When SrLa3Mn4Sn4 in Pm, monoclinic is calculated with r²SCAN, the volume per atom is 26.4 Å^3/atom.

When LiCa3Y4Ir16 in P-43m, cubic is calculated with r²SCAN, the volume per atom is 17.6 Å^3/atom.

When Ba3AgBi4O12 in Im-3m, cubic is calculated with r²SCAN, the volume per atom is 16.0 Å^3/atom.

We ran r²SCAN on GeC3F in P-3m1 and found that its volume per atom is 15.6 Å^3/atom.